DFT results

crystal	space group	system	functional	remark	result
dehydrated amorphous SiO$_2$ surface exposing strained silicon atoms and bearing 1.4 free OH groups per square nanometer	-	O atom (in C8H11O2Si; bonded to C and Si; one of 2 alike) of reacted SiPh(OMe)3 (split into C8H11O2Si (on O) and CH3O (on Si)), coverage 0.69 per nm²	r²SCAN on r²SCAN+rVV10 geometries	one small patch, and a learned potential made the glass; the surface is metastable, as it has a lower form; other products may be lower	ground-state q$_{Bader}$(O) -1.39 e; atoms-in-molecules (AIM) charge on O with the core vacancy present and its charge counted -0.78 e; Bader electrons gained by the adsorbate upon core-hole creation (overestimates the charge transfer) 0.08; spread of the O 1s initial-state shifts across like atoms (highest minus lowest) 0.09 eV
alpha-Al2O3	R-3c	Co on Al's site, charge 0, atom: O with 3 Al at 1.85 to 1.96 Å and 1 Co at 1.92 Å, 1.9 Å from the defect	r2SCAN	-	O Bader charge q (ground state) -1.49 e; defect-induced change in the Bader charge on oxygen 0.18 e